{"compound": "orthorhombic CaTi2N3", "space_group": "Immm, orthorhombic", "system": "(010) facet, 10.3 Å film", "method": "LDA", "remark": "doubtful: it includes the strain energy of another functional's geometry", "specific surface energy [J m⁻²]": 1.55}
{"compound": "Pb2Sn2S3Te", "space_group": "P-1", "system": "(100) surface, 13.8 Å film", "method": "HISS", "remark": "doubtful: it includes the strain energy of another functional's geometry", "specific surface energy [J m⁻²]": 0.15}
{"compound": "monoclinic Fe2Co2Al7", "space_group": "C2/m, monoclinic", "system": "(010) facet, 7.4 Å film", "method": "r²SCAN", "remark": "doubtful", "specific surface energy [J m⁻²]": 2.08}
{"compound": "tetragonal Ta4Rh5In", "space_group": "P4/mmm, tetragonal", "system": "(110) facet, 4.1 Å film", "method": "r2SCAN+rVV10+SOC", "remark": "doubtful: it includes the strain energy of another functional's geometry", "specific surface energy [J m⁻²]": 2.60}
{"compound": "MgBiO3", "space_group": "R-3", "system": "(11-20) surface, 11.1 Å film", "method": "LDA", "remark": "doubtful: it includes the strain energy of another functional's geometry", "specific surface energy [J m⁻²]": 1.06}
{"compound": "monoclinic FeIr2", "space_group": "C2/m, monoclinic", "system": "(100) facet, 14.0 Å film", "method": "MACE-MPA-0 (machine-learned potential)", "remark": "not the ground state", "specific surface energy [J m⁻²]": 2.85}
{"compound": "tetragonal CaNiPN", "space_group": "P4/nmm, tetragonal", "system": "(100) facet, 5.4 Å film", "method": "HSEsol", "remark": "doubtful: it includes the strain energy of another functional's geometry", "specific surface energy [J m⁻²]": 1.37}
{"compound": "monoclinic Ni8Cu3", "space_group": "C2/m, monoclinic", "system": "(100) facet, 7.5 Å film", "method": "MACE-MPA-0 (machine-learned potential)", "specific surface energy [J m⁻²]": 2.68}
{"compound": "rhombohedral Mg2Cd3Se3Te2", "space_group": "R3m, rhombohedral", "system": "(11-20) facet, 8.8 Å film", "method": "GGA-PBEsol", "specific surface energy [J m⁻²]": 0.32}
{"compound": "orthorhombic Cd2HgTe3", "space_group": "Imm2, orthorhombic", "system": "(010) facet, 13.8 Å film", "method": "Stillinger-Weber (force field)", "specific surface energy [J m⁻²]": 0.59}
{"compound": "hexagonal Mg3Ga", "space_group": "P-6m2, hexagonal", "system": "(11-20) facet, 9.5 Å film", "method": "HISS", "remark": "doubtful: it includes the strain energy of another functional's geometry", "specific surface energy [J m⁻²]": 0.74}
{"compound": "Al2CS", "space_group": "I-42d", "system": "(110) surface, 10.6 Å film", "method": "rMS-RPBEl", "remark": "doubtful: it includes the strain energy of another functional's geometry", "specific surface energy [J m⁻²]": 1.44}
{"compound": "Hf4BiAsP2", "space_group": "P-6m2", "system": "(11-20) surface, 9.3 Å film", "method": "SG4", "remark": "doubtful: it includes the strain energy of another functional's geometry", "specific surface energy [J m⁻²]": 1.85}
{"compound": "YScNi2Zn", "space_group": "Imm2", "system": "(100) surface, 10.3 Å film", "method": "HSE", "remark": "doubtful: it includes the strain energy of another functional's geometry", "specific surface energy [J m⁻²]": 1.49}
{"compound": "monoclinic Ti2CuAl", "space_group": "P2_1/m, monoclinic", "system": "(001) facet, 7.5 Å film", "method": "GGA-PBEsol", "specific surface energy [J m⁻²]": 2.56}
{"compound": "InAu2Sb", "space_group": "Pmmn", "system": "(100) surface, 4.4 Å film", "method": "GGA-PBEsol", "specific surface energy [J m⁻²]": 0.71}
{"compound": "monoclinic Ca4O3F2", "space_group": "C2/m, monoclinic", "system": "(001) facet, 14.3 Å film", "method": "r²SCAN", "specific surface energy [J m⁻²]": 0.43}
{"compound": "Mg2GaAl2", "space_group": "P2/m", "system": "(001) surface, 6.9 Å film", "method": "r²SCAN", "specific surface energy [J m⁻²]": 0.88}
{"compound": "Cd3STe2", "space_group": "P3m1", "system": "(11-20) surface, 6.6 Å film", "method": "PET-OMAD-S (machine-learned potential)", "specific surface energy [J m⁻²]": 0.27}
{"compound": "Sr3AgIn", "space_group": "Cmcm", "system": "(001) surface, 11.3 Å film", "method": "PET-MAD-S 1.6 (machine-learned potential)", "specific surface energy [J m⁻²]": 0.51}
{"compound": "tetragonal Nb5S2", "space_group": "I4/mmm, tetragonal", "system": "(110) facet, 9.5 Å film", "method": "r2SCAN+rVV10", "specific surface energy [J m⁻²]": 1.83}
{"compound": "Ca8PtIn2", "space_group": "C2/m", "system": "(001) surface, 6.7 Å film", "method": "AM05", "remark": "doubtful: it includes the strain energy of another functional's geometry", "specific surface energy [J m⁻²]": 0.79}
{"compound": "CoPt2", "space_group": "Cmcm", "system": "(001) surface, 3.8 Å film", "method": "SevenNet-l3i5 (machine-learned potential)", "specific surface energy [J m⁻²]": 1.89}
{"compound": "orthorhombic Ti2CrCN2", "space_group": "Immm, orthorhombic", "system": "(010) facet, 8.3 Å film", "method": "MACE-MPA-0 (machine-learned potential)", "specific surface energy [J m⁻²]": 1.75}